* amorphous In-Ga-Zn oxide (In:Ga:Zn = 3:2:1), In atom (bonded to 6 O; 3.59 Å from the defect) at an O vacancy holding one H (charge +1; as H on metal; the missing O was bonded to 2 In and 2 Ga; nearest metals In at 2.0 Å, Ga at 2.3 Å, In at 2.3 Å, Ga at 2.4 Å and In at 2.9 Å): r2SCAN (remark: such values missed their lab check, which had only other elements; a learned potential made the glass) C_Q(¹¹⁵In) 251 MHz, ηQ 0.53
* the gas-phase reaction CrCl → Cr + Cl: r²SCAN-D4//PBE0-D3(BJ) enthalpy of bond dissociation at 298 K 376.2 kJ/mol
* slab model of the tetragonal HfO2 (001) surface (P42/nmc, free-standing, 6 cation layers), indexed on a 3.6 × 3.6 × 5.2 Å cell, with 1 × (O replaced by 2 F) on each face per 25 Å² cell: r²SCAN+rVV10 (remark: not checked against measurements; the film left that phase as it relaxed, and what it became depends on the search) average cation Bader charge in cation layer 1 from the surface (averaged over both surfaces) 2.67 e, average cation Bader charge in cation layer 2 from the surface (averaged over both surfaces) 2.66 e, average cation Bader charge in cation layer 3 from the surface (averaged over both surfaces) 2.66 e
* Rh(CH3NC(CH3)NCH2)(CO)2* on Rh(111): rev-vdW-DF2 (remark: this method missed its lab check; a bond is so stretched that an adsorbate may be little more than its pieces; a ligand is bound by another atom than usual) E_form (ref. Rh(s), CH4(g), NH3(g), H2O(g), H2(g)) 5.84 eV
* AlN (aluminium nitride) (P63mc), threading edge dislocation (TED), Burgers vector 1/3⟨11-20⟩, line along [0001], glide plane (1-100), core structure: 5/7 ring, dipole array with cores 18 Å apart: r2SCAN (remark: not checked against measurements) dislocation energy per unit length, including core and elastic contributions 2.989 eV/Å, prelogarithmic factor Kb²/4π 0.867 eV/Å, volume change per unit length of dislocation 2.0 Å³/Å
* Y_Zr–V_O pair at the 180° domain wall lying in the (010) plane of the polar o-phase (Pca2₁) of ZrO2, with the tetragonal pattern reversed and the polar layers in register, which is locally Pbca, charge +1, defect at (0, 0, 0) and (-0.25, -0.25, 0.25) of the non-polar parent's cell, 3-fold O site, one defect per 54 Å² of wall, wall moving with oxygen crossing the cation plane: LDA on r²SCAN+rVV10 geometries (remark: not checked against measurements) pristine-wall migration barrier for the same area of wall 0.690 eV
* diamond cubic elemental silicon, substitutional antimony neighboring an interstitial nitrogen atom, charge +1, Cs symmetry, atom: the defect's N, with 3 Si as neighbours: r2SCAN ωE (stiffest axis, all other atoms clamped) 797 cm^-1, Einstein wavenumber along the intermediate principal axis (all other atoms fixed) 700 cm^-1, Einstein-oscillator wavenumber ν̃_E for one atom vibrating along its axis of smallest force constant in an otherwise rigid lattice 266 cm^-1
* monoclinic zirconium oxide, copper replacing zirconium, charge -2, spin 1/2, about C1 symmetry, nucleus: Zr with 7 O at 2.01 to 2.31 Å, 3.6 Å from the atom with the most spin: r²SCAN on HSE06 geometries (remark: hardly checked against measurements for such a metal; the isotropic part is numerically unsure by about 3 MHz; the isotropic part lacks core polarization; in a test radical the isotropic part was over 25% off the all-electron value) ⁹¹Zr isotropic hyperfine coupling constant -6.84 MHz
* wurtzite AlN with Ti on 4.17% of the cation sites and C on 4.17% of the anion sites, stress-free, one quasi-random Al46Ti2C2N46 cell: HSE06 (remark: this method missed its lab check) calculated band gap (counting any defect levels) 4.88 eV
* a single Mo adatom at a close-packed step, with Zn in every second site of its edge, of Mo(110): PBEsol (remark: the same calculation in r2SCAN+rVV10 missed its lab check on barriers; the adatom is metastable, as it's lower once it enters or rearranges the surface; the added element's arrangement is assumed) upper-terrace diffusion barrier (hopping) 0.621 eV, energy barrier for hops parallel to the step, at its lower edge 0.750 eV, step-edge crossing barrier for a downward hop, referenced to the adatom at the upper edge 2.325 eV, Ehrlich-Schwoebel (ES) barrier, hopping mechanism, as descent saddle minus terrace saddle 2.174 eV, step-descent barrier by exchange, from the upper step edge 0.522 eV, ΔEES for the exchange mechanism, ETS(descent) − ETS(terrace) 0.372 eV
* a-Si3N4 (4.3 NH2/nm², 4.3 NH/nm²) vs. a-SiO2 (4.1 OH/nm²), initial uptake of (ethylcyclopentadienyl)(pyrrolyl)ruthenium with no inhibitor, precursor at 10 Pa: transition-state theory on HSE06-D3(BJ)//r²SCAN+rVV10 (no better than guessing on published processes) (remark: r2SCAN+rVV10 missed its lab check on sticking probabilities; first steps on ideal surfaces, not a film's selectivity; one patch of a glass that a learned potential made; the limits are for a further step that takes 1 s or no time; the slab has a lower form; this approach missed its lab check on selectivity; uptake on SiO2 is rough) lower bound on log₁₀(r_Si3N4/r_SiO2) at 150 °C -17.2, lower bound on log₁₀(r_Si3N4/r_SiO2) at 250 °C -14.0, upper limit of lg(R_Si3N4/R_SiO2) at T = 150 °C -11.0, upper limit of lg(R_Si3N4/R_SiO2) at T = 250 °C -8.9
* SiClI3 surface species on a Mo3Si(110) slab with silicon termination: optB88-vdW//rev-vdW-DF2 (remark: the same calculation in rev-vdW-DF2 missed its lab check on binding energies; some starts fell apart, so it may be short-lived) harmonic free energy of adsorption at 10 Pa and 200 °C -1.07 eV, harmonic free energy of adsorption at 10 Pa and 300 °C -0.80 eV, harmonic free energy of adsorption at 10 Pa and 400 °C -0.53 eV
* ZrN (zirconium mononitride) (Fm-3m), F bound to the Zr vacancy: r²SCAN+rVV10 on rescaled r²SCAN geometries (remark: not checked against measurements) log10 of the vacancy concentration per host atom required to trap 50% of the F at 100 °C -20.7, log10 of the vacancy concentration per host atom required to trap 50% of the F at 400 °C -12.0, log10 of the vacancy concentration per host atom required to trap 50% of the F at 800 °C -8.0
* Si(CH3)3(N(C(CH3)(NCH(CH3)2))(CH(CH3)2)) adsorbed on Cu(111): detailed balance with unit sticking on optB88-vdW//rev-vdW-DF2 (remark: the same calculation in rev-vdW-DF2 missed its lab check on binding energies) log10(kd/s⁻¹) for desorption at 200 °C 6.4, log10(kd/s⁻¹) for desorption at 300 °C 8.4, log10(kd/s⁻¹) for desorption at 400 °C 9.7
* gaseous TaH2F, name: fluorodihydridotantalum: ωB97M-V//ωB97X-D3(BJ) (remark: the singlet is spin-contaminated, so the true gap is probably about twice this) ΔE(triplet → singlet) excluding zero-point energy 0.21 eV
* aqueous cleavage of the Si-Si bond of SiH3-SiH3 (a cluster model of silicon) by HO2⁻ (keeping its O-O bond), 3 further explicit waters, etchant at 1 mol/L, associative path: PBE0-D3(BJ)/SMD//B3LYP-D4 (remark: this method missed its lab check; the change with temperature is unreliable) log10 of the pseudo-first-order Eyring rate constant per bond in s⁻¹ at 80 °C and 1 mol/L etchant 2.2